HSE predicts that tetragonal LiO2V (space group I4_1/amd) has a density of states within about 0.4 eV of the Fermi level of 0.006 states/eV per atom and a largest spin moment on one atom of 1.608 μB.

DD-RSH-CAM gives trigonal O5Sc2Zn2 (space group P-3m1) a theoretical widest gap near the Fermi level of 5.653 eV and a theoretical gap between filled and empty levels of 5.653 eV.

r²SCAN predicts that tetragonal Si4Ti5 (space group P4_12_12) has a lattice constant a of 6.686 Å and a lattice constant c of 12.15 Å. In experiments on it, a = 6.713, c = 12.19 Å (tetragonal, Zr5Si4 type).

HSE gives a (100)-oriented surface of monoclinic HfMo2Nb6 (space group C2/m) (9.8 Å slab) (remark: doubtful: it includes the strain energy of another functional's geometry) a surface energy of 2.95 J/m2.

HSE gives a (100)-oriented surface of tetragonal Bi2Ga (space group I4/mmm) (9.3 Å slab) a work function of 4.13 eV.

GGA-PBEsol predicts that the (11-20) surface of Li3TbBi2 (space group P-3m1) (9.2 Å film) has a work function of 3.84 eV.

GGA-PBEsol gives a (100)-oriented surface of tetragonal InLa2Pt2 (space group P4/mbm) (11.8 Å slab) (remark: doubtful) a density of states within about 0.2 eV of the Fermi level of 0.682 states/eV per atom.

r²SCAN predicts that MgAu5Ag2 (space group C2/m) has a density of states within about 0.4 eV of the Fermi level of 0.272 states/eV per atom.

GGA-PBEsol gives a (11-20)-oriented surface of trigonal Au5CuSn6 (space group P-31m) (11.2 Å slab) a work function of 4.37 eV.

HSE gives an As dopant on a W site (5-fold site) in triclinic La2O9W2 (1 in every 4 substituted) (remark: doubtful: two programs disagree under PBEsol) a substitution energy of 5.29 eV.

HSE gives a thin film exposing the (100) face of AuCu2Zn (≈8 Å thick, Au → Ag substitution at the outermost Au sites) a work function of 4.25 eV.

GGA-PBEsol gives the neutral H interstitial in tetragonal N2SbU2 (space group I4/mmm) (periodic cell with 25 atoms) a largest shift of a host atom of 0.060 Å.

N12 predicts that a (10-11)-oriented surface of rhombohedral Co4Cu (space group R-3m) (8.5 Å slab) has a work function of 4.19 eV.

r2SCAN+SOC gives orthorhombic Sb3Sc4Te (space group Cmmm) a density of states within about 0.4 eV of the Fermi level of 0.346 states/eV per atom.

HISS gives the (11-20) surface of Sc2CuGa3 (space group P3m1) (6.3 Å film) a theoretical band gap of 0.00 eV.

r²SCAN gives a (010)-oriented surface of monoclinic AlC4TiV2 (space group C2/m) (5.9 Å slab) a mean distance to the nearest neighbour of 1.938 Å, a distance between the film's outermost nuclei of 4.502 Å and a shortest distance between two atoms of 1.856 Å.

GGA-PBEsol predicts that trigonal C4MoSi2Ta (space group P3m1) has a volume of 11.7 Å³/atom.

GGA-PBEsol gives a (100)-oriented surface of tetragonal Br2Cs (space group I4/mmm) (12.2 Å slab) an ionization potential of 5.07 eV.

HLE17 predicts that rhombohedral Ag2BaPd (space group R-3m) has a density of states within about 0.2 eV of the Fermi level of 0.451 states/eV per atom and a mean Fermi velocity of 5.707 10⁵ m/s.

SevenNet-l3i5 (machine-learned potential) gives Sc2NbZn (space group P4/mmm) a formation energy of -0.03 eV/atom.

PET-OMat-S (machine-learned potential) gives a (11-20)-oriented surface of hexagonal AlCo3 (space group P-6m2) (7.7 Å slab) a surface energy of 2.02 J/m2.

vdW-DF3-opt1 predicts that a (100)-oriented surface of orthorhombic Ag2S2SeSn (space group Cmc2_1) (18.3 Å slab) has a theoretical band gap of 0.56 eV.

HISS predicts that the (001) surface of Sc5SbTe4 (space group I4/m) (8.7 Å film) has a density of states within about 0.2 eV of the Fermi level of 0.493 states/eV per atom.

PET-OMat-S (machine-learned potential) predicts that V2In (space group I4/mmm) has a bulk modulus of 127 GPa.

r²SCAN gives a (100)-oriented surface of tetragonal thallium metaperiodate (space group I4_1/a) (8.8 Å slab) a surface energy of 0.23 J/m2.

GGA-PBEsol predicts that Sb substituting for Sn in fluorite-type PtSn2 (space group Fm-3m) (1 in 16) has a substitution energy of 0.46 eV.

r²SCAN gives Ba2IrBiO6 (space group P-1) (remark: doubtful) a longitudinal speed of sound in a polycrystal of 4.772 km/s, a transverse speed of sound in a polycrystal of 2.174 km/s and an elastic Debye temperature of 294.0 K.

r²SCAN gives a Ge dopant on a P site in monoclinic Al2GaPSb2 (space group Cm) (1 in every 6 substituted) a theoretical widest gap near the Fermi level of 1.018 eV and a theoretical gap between filled and empty levels of 0.000 eV.

HISS predicts that the (001) surface of LiCrGe2O6 (space group C2/c) (5.1 Å film) has a magnetic moment of 0.30 μB/atom.

PBEsol+DMFT gives a (11-20)-oriented surface of rhombohedral Co4Rh3 (space group R3m) (3.9 Å slab) a largest lasting moment of a d shell in the paramagnet of 1.361 μB, a largest instantaneous moment of a d shell of 1.825 μB and a mass enhancement of the quasiparticles of 2.921.

r2SCAN+SOC predicts that a (110)-oriented surface of tetragonal Pt2Ta (space group I4/mmm) (9.5 Å slab) has a work function of 4.99 eV.

HSE predicts that a K dopant on a Ba site in monoclinic BaO6W2 (space group C2/m) (1 in every 4 substituted) (remark: doubtful: it includes the strain energy of another functional's geometry) has a substitution energy of 3.76 eV.